First-principles data

PBEsol run on HfWO4 (P4/mmm), neutral W vacancy, 24-atom cell, from the pure elements finished: ΔE_f = -1.01 eV
PBE run on tetragonal ordered Sn0.0625Si0.4375Ge0.5 (I-4m2), neutral Sn-on-Ge antisite defect (Sn_{Ge}) (next to 3 Si and 1 Sn), 32-atom supercell, elemental reference states (remark: doubtful: it includes the strain energy of another functional's geometry) finished: ΔE_f = 0.79 eV
PBE run on monoclinic GeSi2N4 (P2_1/m), neutral Ge-on-Si antisite defect (Ge_{Si}) (site 2 of 2), 28-atom supercell, elemental reference states finished: ΔE_f = 2.57 eV
PBEsol run on hexagonal GeHfO4 (P6_3mc), neutral Ge-on-Hf antisite defect (Ge_{Hf}), 36-atom supercell, elemental reference states finished: ΔE_f = 5.84 eV
PBE run on rhombohedral hafnium tantalum silicide HfTaSi2 (R-3m), neutral Ta-on-Hf antisite defect (Ta_{Hf}), 28-atom supercell, elemental reference states (remark: doubtful: it includes the strain energy of another functional's geometry) finished: ΔE_f = 1.08 eV
PBE run on La2TiBiO6 (R3), neutral H interstitial, 30-atom cell, from the pure elements finished: ΔE_f = -0.13 eV
PET-OMat-S (machine-learned potential) run on KLiTe (P4/nmm), neutral Te interstitial, under +1.5% of biaxial strain in the (001) plane, 24-atom cell, from the pure elements finished: ΔE_f = 1.51 eV
PBE run on trigonal In2GaAs2Sb (P3m1), neutral Sb monovacancy (V_{Sb}), 24-atom supercell, elemental reference states finished: ΔE_f = 1.36 eV